Within r²SCAN, Cu_Ga in GaAs (charge -2, atom: As with 1 Cu at 2.36 Å and 3 Ga at 2.42 Å, 2.4 Å from the defect) is found to have a Bader charge of As (ground state) of -0.59 e and a change in the Bader charge of As (from the perfect crystal) of 0.08 e.